hcp Ir (P63/mmc), (10-10) surface, 9.4 Å film; WC; density of states within about 0.2 eV of the Fermi energy: 1.161 states/eV per atom
L11 CuNi; DFT-LDA; density of states within about 0.2 eV of the Fermi energy: 0.902 states/eV per atom; avg. Fermi velocity vF: 3.349 10⁵ m/s
PtIrGeSi (Pmn21); r²SCAN; density of states within about 0.2 eV of the Fermi energy: 0.131 states/eV per atom
(1 1 1) CaF2-type NiSi2 surface, 9.3 Å film; DFT-LDA; density of states within about 0.2 eV of the Fermi energy: 0.342 states/eV per atom
(0 1 0) Ti5CN4 surface (Immm), 8.5 Å film; GGA-PBE; density of states within about 0.2 eV of the Fermi energy: 0.389 states/eV per atom
(1 1 0) CuPtZr2 surface (P4/mmm), 9.4 Å film; GGA-PBEsol; density of states within about 0.2 eV of the Fermi energy: 1.004 states/eV per atom
(0 1 0) TiW2HfO8 surface (Cmmm), 6.9 Å film; GGA-PBE; density of states within about 0.2 eV of the Fermi energy: 0.548 states/eV per atom
In2CTe (R3m); DFT-LDA (remark: doubtful); density of states within about 0.2 eV of the Fermi energy: 0.018 states/eV per atom
Ru3Ga (P63/mmc); GGA-PBEsol; density of states within about 0.2 eV of the Fermi energy: 1.423 states/eV per atom
NiPb3P4 (I-42m); GGA-PBE; density of states within about 0.2 eV of the Fermi energy: 0.287 states/eV per atom; Hill-averaged shear modulus GH: 20.21 GPa; Young's modulus (Voigt–Reuss–Hill average): 53.73 GPa; elastic tensor component C11: 70.16 GPa; elastic tensor component C12: 43.09 GPa; elastic tensor component C13: 43.67 GPa
Fe4Co (C2/c), (001) surface, 6.6 Å film; GGA-PBEsol (remark: doubtful); density of states within about 0.2 eV of the Fermi energy: 2.026 states/eV per atom
(1 1 0) Pd3Pt2 surface (Immm), 9.1 Å film; GGA-PBE (remark: doubtful); density of states within about 0.2 eV of the Fermi energy: 2.031 states/eV per atom